Calculated properties

crystal; space group; system; functional; remark; result
zinc-blende AlP; F-43m; vacancy on P's site, charge +1, no free-carrier scattering, 1e20 defects/cm³; PBEsol (partly with r²SCAN force constants) + T-matrix and Boltzmann transport; "the same calculation in r2SCAN missed its lab check on dopants that give free carriers; the defect's scattering is probably a little low; a lower structure may have been missed; this charge state may not be the stable one; rough, as an atom is too loosely held to be harmonic"; "κph at room temperature for a 20 nm phonon-boundary scattering length 8.62 W m⁻¹ K⁻¹; κph at room temperature for a 100 nm phonon-boundary scattering length 14.4 W m⁻¹ K⁻¹; κph at room temperature for a 1000 nm phonon-boundary scattering length 19.8 W m⁻¹ K⁻¹"
adsorbate-free Ir (111) facet; -; "F atom (bonded to Si; one of 2 alike) of intact adsorbed SiF2, adsorption density 0.98 nm⁻²"; r²SCAN ΔSCF on r²SCAN+rVV10 geometries; its lab check passed, but had no case like this; binding energy Eb of the fluorine 1s level with respect to the Fermi energy after calibration to one experimental line 685.00 eV
Ge(100)-(2×1):H,OH (one of each per dimer, OH at the same end of every dimer in a row); -; "band of the antisymmetric Hf-N stretch of N bonded to two C and Hf (mixed with the rock of CH3 bonded to N; skeletal bend at N bonded to two C and Hf; one mode per cell) at the reacting site after the step O-H* + Hf(NEtMe)4 → O-Hf(NEtMe)3* + HNEtMe, cell area 1.3 nm²"; PBEsol; "not checked against measurements; the product may have lower forms; rough, from few k-points"; in-plane IR intensity per cell (x + y) 25 km/mol
amorphous SiO2 bearing 4.1 OH groups per square nanometer; -; "O atom (in C4H10O2Si; bonded to C and Si; one of 2 alike) of the adsorbed product of the step O-H* + O-Si(OEt)3* → (O)2Si(OEt)2* + EtOH (earlier: Si(OEt)4 binds at O-H and loses OEt as EtOH), adsorption density 0.69 nm⁻²"; PBEsol ΔSCF on r²SCAN+rVV10 geometries; "not checked against measurements; one small patch, and a learned potential made the glass; the surface is metastable, as it has a lower form; the product may have lower forms"; O 1s core-electron binding energy shift (ΔCEBE) relative to O bonded to C and Si in the free TEOS molecule 0.49 eV
gaseous Mg(iPr-amd)2; -; name: bis(N,N'-diisopropylacetamidinato)magnesium; B2GP-PLYP-D3(BJ)//ωB97X-D3(BJ); not checked against measurements; "vertical ionization energy 7.11 eV; adiabatic ionization potential 6.87 eV"
the gas-phase dissociative electron attachment e⁻ + ZrCpMe3 → ZrMe3 + Cp⁻; -; -; ωB97M-V//ωB97X-D3(BJ); not checked against measurements; reaction threshold energy from thermochemistry at 0 K 2.72 eV
α-Al2O3; R-3c; pair made of N on the O site and an Al monovacancy, charge -3, spin 1/2, about C1 symmetry, nucleus: O with 4 Al at 1.83 to 1.97 Å, 2.67 Å from the atom with the most spin; HSE06; -; "isotropic ¹⁷O hyperfine constant A_iso -8.73 MHz; ¹⁷O anisotropic hfi parameter (A∥ − a)/2 -2.94 MHz; e²qQ/h for ¹⁷O 2.19 MHz; η_EFG 0.28; net spin within the atom's Voronoi cell 0.016 electrons; atomic s spin population ρs (PAW sphere) 0.001 electrons"
solid Ga(C9H19N2)2Cl (C9H19N2 has SMILES CCC(=NC(C)C)[N-]C(C)C); -; molecular crystal, space group C2/c, 2 formula units per primitive cell, hypothetical packing copied from the Al analogue; rev-vdW-DF2; "this method missed its lab check on differences between like compounds; this functional's sublimation energies depend on the pseudopotentials"; "static-lattice sublimation energy 134.0 kJ mol⁻¹; molar enthalpy of sublimation at T = 298 K, taken as the electronic sublimation energy minus 2RT 129.0 kJ mol⁻¹; ΔE (crystal → unrelaxed gas-phase molecules) 138.9 kJ mol⁻¹; energy change on relaxing an isolated molecule from its crystal geometry -4.9 kJ mol⁻¹"
gas-phase dissociative ionization e⁻ + AlMe2(O2CH) → AlMe(O2CH)⁺ + CH3 + 2 e⁻; -; -; PBE0-D3(BJ)//ωB97X-D3(BJ); not checked against measurements; reaction threshold energy from thermochemistry at 0 K 9.94 eV
Si(100)(2×1)-F, one F atop each dimer atom; -; "etch step (*O)(*Si)(*SiF)SiF + F(g) → (*Si)(*SiF)SiF2 + *O• (F• breaking the Si-O back bond, from the Si side; O inserted in one of its back bonds), 1.18 nm² surface cell"; HSE06-D3(BJ)//r²SCAN+rVV10; "not checked against measurements; other bonds change too"; "product energy with respect to the separated reactants -2.64 eV; lowest reaction energy found among the sites, separated reactants to product -2.62 eV"
Ru(CH2CHCHCH2)(CO)2* dissociation into Ru(CO)2* and CH2CHCHCH2* on Ru(0001); -; -; optB88-vdW//rev-vdW-DF2; "the same calculation in rev-vdW-DF2 missed its lab check; the saddle has no imaginary mode on a rigid slab"; forward activation barrier from the adsorbed reactant 0.42 eV
bare (111) face of copper; -; "reaction Hf(NO3)4 → HfN4O12* (with its ring open) at a full inhibitor layer of acetylacetone (enol) (bound by Hacac → C5H7O2* + ½ H2; 2.7 per nm²), less one molecule per cell,, surface cell area 1.48 nm², p = 10 Pa"; transition-state theory on r²SCAN+rVV10; "not checked against measurements; an upper limit; with estimated vibrations"; "lg(r_net / s⁻¹) per site, competing pathways excluded, T = 150 °C 4.1; lg(r_net / s⁻¹) per site, competing pathways excluded, T = 250 °C 4.0; lg(r_net / s⁻¹) per site, competing pathways excluded, T = 350 °C 4.0"
free-standing TiO2(110) thin film (rutile, P42/mnm, 4 cation layers); -; 2×1 cell, with 1 × (O replaced by 2 F) on each face per 38 Å² cell; one-shot HSE06 on r²SCAN+rVV10 orbitals and geometries; "not checked against measurements; one-shot gaps come out too wide in this compound; the k-mesh can miss a band edge"; "mean electron affinity of the two faces 4.91 eV; computed band gap (counting any surface states) 4.09 eV"
aqueous cleavage of the Si-O bond of Si(CH=CH2)(OH)2-OSiH3 (a cluster model of a low-k film or a silane's monolayer) by HF2⁻; -; with 3 extra explicit water molecules and 1 M etchant, via an associative route; ωB97M-V/C-PCM//B3LYP-D4; this method missed its lab check; "activation free energy at 25 °C (largest rise from the reactants or any earlier minimum) 55.0 kJ mol⁻¹; log10 of the Eyring rate constant per bond (s⁻¹) at 25 °C and 1 M etchant 3.2"
hydrogenated amorphous silicon carbonitride (SiCN:H) with 39% H (modelled as Si36N22C28H54); -; reaction Si-H + HF → Si-F + H2 of one molecule with one Si-H bond, at one 1.5 Å bond picked as typical, with the attacked Si bonded to 1 H, 1 N and 2 C, and the leaving H to 1 Si; r²SCAN on r²SCAN+rVV10 geometries; "the same calculation in r2SCAN+rVV10 missed its lab check on reaction energies; the glass is a bond-switching model"; E(reacted glass) + E(gas-phase by-product) − E(pristine glass) − E(gas-phase reactant) -1.53 eV
an O vacancy near the interface of amorphous HfO2 on amorphous InGaZnO4; -; 4.1 Å into the amorphous InGaZnO4 from interface 2, at a site bonded to 1 Ga + 3 In, Fermi level at the VBM of amorphous InGaZnO4, against O2 molecules; HSE06; "one site in one model; the defect moves or rebonds away from this site; a nearby site is lower; a lower state of another sort isn't counted; a lower structure may be missing; not checked against measurements"; E_f (q = +2) -2.39 eV